[r²SCAN] cubic Cu (copper) [Fm-3m, No. 225], substitutional Mo-Ti pair (both on Cu sites), 108-site supercell, pair separation 2.49 Å, lattice-site separation 2.53 Å, 4 common host neighbors: change in total relaxation volume on association of the two defects = 0.2 Å^3, largest shift in position of any host atom = 0.10 Å, QTAIM atomic charge q(Mo) = 0.34 e, closest Mo-Cu contact = 2.57 Å, off-centre shift of molybdenum relative to its lattice site = 0.01 Å, QTAIM atomic charge q(Ti) = 1.31 e
[r²SCAN] cubic Mo (molybdenum) [Im-3m, No. 229], substitutional Ru-S pair (both on Mo sites), 108-site supercell, pair separation 3.27 Å, lattice-site separation 3.15 Å, 4 common host neighbors: change in total relaxation volume on association of the two defects = -0.5 Å^3, largest shift in position of any host atom = 0.06 Å, QTAIM atomic charge q(Ru) = -0.83 e, closest Ru-Mo contact = 2.67 Å, off-centre shift of ruthenium relative to its lattice site = 0.15 Å, QTAIM atomic charge q(S) = -1.05 e
[r²SCAN] tetragonal CuAl2 (copper dialuminide) [I4/mcm, No. 140], interstitial-interstitial C–F complex, structure: θ phase, supercell: 96 sites, pair distance: 3.10 Å, shared host neighbours: none, C coordination: 4 Al, F coordination: 2 Al: change in total relaxation volume on association of the two defects = -1.2 Å^3, largest shift in position of any host atom = 0.40 Å, closest C-Al contact = 1.97 Å, closest F-Al contact = 1.81 Å
[r²SCAN] Rh [Fm-3m], Mn-O pair (Mn on Rh's site and interstitial O), 108-site supercell, 1.81 Å apart, sharing no host neighbours, O beside 3 Rh: change in total relaxation volume on association of the two defects = -1.7 Å^3, largest shift in position of any host atom = 0.25 Å, QTAIM atomic charge q(Mn) = 1.01 e, closest Mn-Rh contact = 2.52 Å, off-centre shift of manganese relative to its lattice site = 0.26 Å, QTAIM atomic charge q(O) = -0.92 e